Simulation summary

- NaLiMg2F6 (space group Pmc21, orthorhombic): DFT (r2SCAN) calculated min. direct gap 8.11 eV
- trigonal rubidium hexafluorogermanate: hybrid DFT (HSE06) calculated min. direct gap 8.55 eV, density ρ 4.01 g/cm^3, E_compound − E_competing phases 8 meV per atom
- K3TlO3 (space group P21/c): DFT (r2SCAN) calculated min. direct gap 1.62 eV
- BaGa2Te4 (space group Cccm): hybrid DFT (HSE06) calculated min. direct gap 1.34 eV
- LaBiO3 (space group P21/m): hybrid DFT (HSE06) calculated min. direct gap 4.13 eV, density ρ 7.87 g/cm^3, E_compound − E_competing phases 69 meV per atom
- CaLaF5 (space group P4/mmm, tetragonal): DFT (r2SCAN) calculated min. direct gap 5.87 eV
- LuBN2 (space group R-3c, rhombohedral): r²SCAN+rVV10 calculated min. direct gap 2.96 eV
- RbAgF2 (space group Cmcm, orthorhombic): DFT (r2SCAN) calculated min. direct gap 1.62 eV